DFT results

We ran PBEsol on r2SCAN geometries on shear displacement of 1/2[1-10] across the (111) slip plane in Cd1 Te1 (F-43m, no. 216) (in the shuffle set, under 2% compressive biaxial strain in the plane) (remark: not checked against measurements) and found that its unstable stacking fault energy (also relaxed sideways) is 348 mJ/m².
We ran r2SCAN ΔSCF on an In atom (neighbours O at 2.04, 2.20, 2.21, 2.35 and 2.43 Å; H at 1.89 Å; nearest metal Zn at 3.18 Å; 1.89 Å from the defect) at an O vacancy holding one H (charge +1; as H on metal; the missing O was bonded to 3 In and 1 Zn; nearest metals Zn at 1.6 Å, In at 2.1 Å, In at 2.6 Å, Zn at 3.0 Å and In at 3.0 Å) in a-InGaZnO (In:Ga:Zn = 5:1:3) (remark: not checked against measurements; a learned potential made the glass; without the cell's charged background, about 0.2 eV higher per unit of positive charge) and found that its core-level In 3d binding-energy shift (relative to its element's mean in the defect-free film) is 0.15 eV.
We ran LDA on r2SCAN+rVV10 geometries on the 180° polarization domain wall on (10-10) in wurtzite-structure Al0.583Lu0.417N (the zigzag inversion boundary IDB*, one random arrangement of 216 sites) (remark: not checked against measurements) and found that its wall energy is 163 mJ/m² and its mean barrier for the wall to move one step, held flat is 268 mJ/m².
When an O atom (bonded to H and Si) of gaseous silanol (SiH3(OH)) (isolated molecule) is calculated with r2SCAN on r2SCAN+rVV10 geometries, the Bader charge of O (ground state) is -1.44 e and the Bader charge of O (with the core hole, counting its charge) is -0.83 e.
When polar orthorhombic (Pca21) HfO2 with Ba on 3.12% of the cation sites and compensating vacancies on 1.56% of the O sites ((111) film at +3% biaxial strain, one quasi-random Hf31BaO63 cell, uniform polarization reversal with the polar and spacer layers swapping roles) is calculated with DFT-LDA (remark: the same calculation in r2SCAN+rVV10 missed its lab check; real films switch at far lower fields), the intrinsic coercive field from the path's steepest slope (forward) is 14.9 MV/cm and the intrinsic coercive field from the path's steepest slope (backward) is 14.2 MV/cm.
When an In atom (bonded to 5 O; 2.69 Å from the defect) at interstitial H (charge +1; as a hydroxyl; nearest metals Ga at 2.5 Å, In at 2.7 Å, In at 2.8 Å, Ga at 3.1 Å and In at 3.1 Å) in InGaZnO4 with an amorphous structure is calculated with r²SCAN (remark: such values missed their lab check, which had only other elements; a learned potential made the glass), the quadrupole coupling C_Q of ¹¹⁵In is -149 MHz and the field-gradient asymmetry η is 0.85.
We ran r2SCAN+rVV10 on a surface Si atom (bonded to 3 Si, and to N of the adsorbate; 0.5 Å below the adsorbate-free surface's top heavy atom) beside intact adsorbed benzotriazole on bare Si(100) in the p(2×2) buckled-dimer reconstruction (coverage 0.85 per nm²) and found that its shortest bond length Si-Si is 2.34 Å, its longest bond length Si-Si is 2.37 Å and its bond length Si-N (to the adsorbate) is 1.90 Å.
When SiBr3I adsorbed on C49 TiSi2(021) with Si termination (a < c < b setting) is calculated with optB88-vdW//rev-vdW-DF2 (remark: the same calculation in rev-vdW-DF2 missed its lab check), the adsorption energy (negative if bound) is -0.70 eV and the formation energy (against HBr(g), SiH4(g), HI(g) and H2(g)) is -3.69 eV.
We ran r2SCAN+rVV10 on rescaled rev-vdW-DF2 geometries on tantalum incorporated at one Si lattice site 4.5 Å beneath the CoSi2(111) surface (Si-terminated) (remark: the same calculation in rev-vdW-DF2 missed its lab check on pure metals; the thin clean slab is slightly more stable with its upper planes slid) and found that its substitution energy (Ta taken from solid Ta, Si returned to solid Si) is 0.70 eV and its segregation energy (from the like site 6.1 Å deep, negative if this site is favored) is 0.03 eV.
We ran r2SCAN+rVV10 on the perovskite compound SrHfO3 ((001) film at -1% biaxial strain, space group P21/m, pseudocubic axes a ≤ b) (remark: not checked against measurements; from finite fields, so perhaps 2-3% low) and found that its optical permittivity along a is 4.07, its optical permittivity along b is 4.04 and its optical permittivity along c is 4.09.
When the gas-phase ion-pair formation e⁻ + MoCl4(NEtMe) → MoCl4⁻ + NEtMe⁺ (rearranged) + e⁻ is calculated with PBE0-D3(BJ)//ωB97X-D3(BJ) (remark: not checked against measurements), the thermochemical threshold energy at 0 K is 4.34 eV.
When one CH4 molecule in hydrogenated amorphous silicon carbonitride (a-SiCN:H, 39 at.% H, Si36N22C28H54 cell) (at one cell's bottleneck, centred 1.97 Å from the nearest atom of the undisturbed glass, closest contact H to H 1.91 Å, at the transition state) is calculated with r2SCAN+rVV10 (remark: the glass is a bond-switching model; one of the path's saddles is unconfirmed, so the barrier may be too low), the harmonic wavenumber of the guest with the glass held still (highest mode) is 3200 cm-1, the harmonic wavenumber of the guest with the glass held still (2nd highest mode) is 3190 cm-1, the harmonic wavenumber of the guest with the glass held still (3rd highest mode) is 3150 cm-1, the harmonic wavenumber of the guest with the glass held still (4th highest mode) is 3020 cm-1, the harmonic wavenumber of the guest with the glass held still (5th highest mode) is 1550 cm-1 and the harmonic wavenumber of the guest with the glass held still (6th highest mode) is 1540 cm-1.